Simulation summary

the hexagonal La(0001)/rhombohedral Sb2Te3(0001) interface was studied in r2SCAN+rVV10 (remark: this method failed a lab check: work of separation), where its work of separation equals 1.98 J/m². Within r2SCAN+rVV10 with HSE06 band edges, a cubic CaSe(100)/cubic Si(100) heterostructure is found to have a valence offset (film less substrate) of -1.54 eV and a conduction offset (film less substrate) of 0.186 eV. Pt on GaP(110) was studied in r2SCAN with HSE06 band edges (remark: this method failed a lab check: a barrier's change between two contacts on one III–V crystal; this method failed a lab check: a barrier's change between two nitrides or other such compounds on Si or Ge), where its electron barrier equals 1.42 eV and its hole barrier equals 0.812 eV. As measured, Pt on GaP has a Schottky barrier for electrons of 1.52 eV (298 K, chemically prepared surface, capacitance intercept) and a Schottky barrier for holes of 0.84 eV ((110) face, laterally homogeneous, image-force corrected, I/V). the cubic NbO(110)/orthorhombic Zn2SnO4(010) [spinel (110)] interface, lattice match 2 was studied in r2SCAN+rVV10 (remark: this method failed a lab check: work of separation), where its work of separation equals 3.80 J/m². Within r2SCAN+rVV10 with HSE06 band edges, Cmcm InI(010) on Pm-3m BaZrO3(100) is found to have a valence offset (film less substrate) of 2.49 eV and a conduction offset (film less substrate) of -0.772 eV. the chalcopyrite CaGeN2(001)/tetragonal ZnGeP2(100) interface was studied in r2SCAN+rVV10, where its work of separation equals 1.81 J/m², its shortest distance across equals 1.66 Å and its interface dipole equals -1.73 eV. a WSe2/Sb2Te3 van der Waals heterostructure was studied in r2SCAN+rVV10, where its binding energy equals 15.8 meV/Å², its spacing equals 3.61 Å and its interface dipole equals -0.0283 eV. a cubic CsBr(100)/cubic InP(100) heterostructure, lattice match 2 was studied in r2SCAN+rVV10 with HSE06 band edges, where its valence offset (film less substrate) equals -1.82 eV and its conduction offset (film less substrate) equals 2.36 eV. the orthorhombic Ge2ON2(110)/cubic BaF2(111) interface was studied in r2SCAN+rVV10, where its work of separation equals 1.09 J/m², its shortest distance across equals 1.81 Å and its interface dipole equals 2.15 eV. Within r2SCAN with HSE06 band edges, Sn on Si(110) is found to have an electron barrier of 0.641 eV and a hole barrier of 0.478 eV. In the lab, Sn on Si shows a Schottky barrier for electrons of 0.58 eV (100 to 200 K, n-type, polycrystalline contact, (111) and (100) faces, C-V). Within r2SCAN+rVV10, 1L GaS contacted by Pt(111) is found to have a unrelaxed work of separation of 0.783 J/m², a spacing of 2.40 Å, a work function of the contact of 5.88 eV and a change of vacuum level on adding the sheet of -1.25 eV. Ga3NiHf2 (space group #8) was studied in r2SCAN+rVV10, where its work of adhesion to Mg(0001) by r2SCAN+rVV10 equals 2.20 J/m² and its wetting ratio with Mg(0001) by r2SCAN+rVV10 equals 1.551.